Calculated properties

compound  space group  theory  result
IrZnIn4  I4/mcm  r2SCAN  N(EF) with SOC 0.42 per eV per atom
Zr4SnS8  No. 166  r2SCAN  N(EF) with SOC 0.40 per eV per atom
Y3MgIr3Zn2  No. 38  r2SCAN  N(EF) with SOC 0.46 per eV per atom; binding energy per atom relative to free atoms (SOC included) 4.71 eV atom⁻¹
Tl5GeTe4Br2  Amm2  r2SCAN+rVV10  N(EF) with SOC 0.16 per eV per atom
Ni15AlSb4  No. 123  r2SCAN  N(EF) with SOC 0.65 per eV per atom
Ra3GaO5  No. 140  r2SCAN  N(EF) with SOC 0.57 per eV per atom
Ca8Rh2Au  Cm  r2SCAN  N(EF) with SOC 0.51 per eV per atom
YHf3  No. 194  r2SCAN  N(EF) with SOC 0.72 per eV per atom; binding energy per atom relative to free atoms (SOC included) 5.42 eV atom⁻¹
NiAuAl  I4mm  r2SCAN  N(EF) with SOC 0.37 per eV per atom
Ca5Pt2Sb  No. 140  r2SCAN  N(EF) with SOC 0.55 per eV per atom
HfRh2Pd  P4/mmm  r2SCAN  N(EF) with SOC 0.83 per eV per atom
Ba2AuBi3  No. 25  r2SCAN+rVV10  N(EF) with SOC 0.42 per eV per atom